GGA-PBEsol predicts that the band of the Si-O stretch of O bonded to Hf and Si (mixed with the antisymmetric Hf-O stretch of O bonded to Hf and Si; the lower in wavenumber of 2 such; one mode per cell) at the reacting site after the step Hf-O-H* + SiCl4 → Hf-O-SiCl3* + HCl (earlier: HfCl4 binds at O-H and loses Cl as HCl, then H2O replaces the grafted group's Cl with OH, releasing HCl (three times)) on α-cristobalite SiO$_{2}$(101) surface with 4.9 single silanol groups per nm² (slab model with a cell area of 1.6 nm²) (remark: not checked against measurements; another conformer than in r2SCAN+rVV10; a dipole slope is far from the other methods'; the product may have lower forms; rough, from few k-points) has an in-plane IR intensity per cell (x + y) of 25 km/mol. GGA-PBEsol predicts that the band of the skeletal bend at N bonded to two C and two Ru (mixed with the rock of CH3 bonded to N; symmetric Ru-N stretch of N bonded to two C and two Ru; the highest in wavenumber of 3 such; one mode per cell) at the reacting site after the step Ti(NMe2)4 → Ti(NMe2)3* + NMe2* on Ru(0001) surface with a (2×2) overlayer of O in hcp hollows at 0.25 ML coverage (slab model with a cell area of 1.0 nm²) (remark: not checked against measurements; the product may have lower forms) has an absolute IR intensity A per cell (E-field perpendicular to the surface) of 0.1 km/mol. r²SCAN+rVV10 predicts that the band of the Ge-H stretch of GeH2 bonded to Ge and Si (2 modes per cell) at the reacting site after the step Ge2H6(g) → Ge2H5* + H* (at two bonded surface atoms (bare Si and bare Si)) on otherwise H-covered Si(110) (1.3 nm² cell) (remark: not checked against measurements; the product may have lower forms) has an absolute IR intensity A per cell (E-field perpendicular to the surface) of 4.3 km/mol. r²SCAN+rVV10 gives the band of the torsion of OH bonded to Hf (mixed with the motion of the slab's own bonds; one mode per cell) at the reacting site before the step O-H* + Si2Cl6 → O-Si(SiCl3)Cl2* + HCl (SiCl3 = trichlorosilyl) on hydroxylated monoclinic HfO2(-111), with 2.3 terminal OH and 2.3 bridging OH per nm² (1.3 nm² cell) (remark: not checked against measurements; less sure, as it couples to atoms that were held) an absolute IR intensity A per cell (E-field perpendicular to the surface) of 21 km/mol. rev-vdW-DF2 gives the band of the Hf-O stretch of OH bonded to Ga and Hf (one mode per cell) at the reacting site after the step O-H* + HfCl4 → O-HfCl3* + HCl on amorphous InGaZnO4 with 6.9 OH per nm² (1.2 nm² cell) (remark: not checked against measurements; one small patch, and a learned potential made the glass; the product may have lower forms) an absolute IR intensity A per cell (E-field perpendicular to the surface) of 11 km/mol. GGA-PBEsol predicts that the band of the symmetric N-H stretch of weakly hydrogen-bonded NH2 bonded to Hf and Si (one mode per cell) at the reacting site after the step N-H* + HfCl4 → N-HfCl3* + HCl on (0001) face of beta-Si$_{3}$N$_{4}$ carrying 6.0 NH$_{2}$ sites and 6.0 NH sites per nm² (slab model with a cell area of 1.5 nm²) (remark: not checked against measurements; the product may have lower forms; rough, from few k-points) has an in-plane IR intensity per cell (x + y) of 200 km/mol.